DFT results

PET-MAD-S 1.6 (machine-learned potential) run on trigonal Ga2AlN2Sb (P3m1) (remark: doubtful: the cell is unstable against strain in DFT) finished: bulk modulus = 80 GPa
LDA+U run on Bi2FeInO6 (R3) finished: mean electron effective mass = 2.20 electron masses